r2SCAN with a full core hole run on amorphous Ga-Zn-O with Ga:Zn = 1:5, O atom (of a hydroxyl; neighbours Ga at 1.84 Å (which has 4 O), Zn at 2.03 Å (4 O); H at 0.987 Å; 0.99 Å from the defect) at interstitial H (charge +1; as a hydroxyl; nearest metals Zn at 2.3 Å, Zn at 2.4 Å, Zn at 2.4 Å, Ga at 2.6 Å and Zn at 3.1 Å), 1 eV broadening, energy scale calibrated to ZnO's measured peak (remark: such values missed their lab check; a learned potential made the glass; includes a lasting rearrangement of the glass) finished: E_onset (O K-edge, σ = 0.25 Mb) = 533.82 eV, centroid energy of the O K-edge absorption spectrum between 528 and 548 eV = 539.75 eV, energy of the absorption maximum in the single-peaked O K-edge spectrum = 539.5 eV